First-principles data

Task: estimate the PBE0 result for SrMgHf7O16 in No. 1.
Answer: magnetic moment 0.00 μB/atom

Q: What does r2SCAN+rVV10 give for Y4ZnTe3 in Cmcm?
A: The magnetic moment is 0.07 μB/atom.

Q: What does r2SCAN+rVV10 give for Ga4SnBi2Te in No. 121?
A: The magnetic moment is 0.00 μB/atom.

Task: estimate the r2SCAN result for Ba2Ti3O8 in No. 12.
Answer: magnetic moment 0.00 μB/atom

Q: What does r2SCAN give for MoCo23Rh24As24 in No. 6 (remark: the magnetic order is undecided)?
A: The magnetic moment is 0.27 μB/atom.

Task: estimate the r2SCAN+rVV10 result for Mg3HgTe4 in No. 215.
Answer: magnetic moment 0.00 μB/atom

Q: What does r2SCAN give for HfTiN in No. 65?
A: The magnetic moment is 0.00 μB/atom.

Q: What does HSEsol give for Tl24HgZn7Cl40 in No. 119?
A: The magnetic moment is 0.00 μB/atom.

Q: What does r2SCAN give for Ag8In in No. 139?
A: The magnetic moment is 0.00 μB/atom.

Task: estimate the rev-vdW-DF2 result for NdIrCl in No. 166 (remark: 4f moments left out).
Answer: magnetic moment 0.00 μB/atom

Task: estimate the r2SCAN result for V15AgC8 in Cm.
Answer: magnetic moment 0.00 μB/atom

Task: estimate the r2SCAN result for CuS2 in Pnnm.
Answer: magnetic moment 0.00 μB/atom

Q: What does r2SCAN give for Na3ZrTaSi3O12 in No. 9?
A: The magnetic moment is 0.00 μB/atom.

Q: What does r2SCAN give for TiTa4N5 in No. 87?
A: The magnetic moment is 0.00 μB/atom.

Task: estimate the r2SCAN result for NbFeB3 in No. 63.
Answer: magnetic moment 0.00 μB/atom

Task: estimate the HSE06 result for LuYO2(O2) in No. 8.
Answer: magnetic moment 0.00 μB/atom